Computed values

## Sc2InN3 (space group Immm)
PET-OMat-S (machine-learned potential) results
mean atomic volume: 12.0 Å³/atom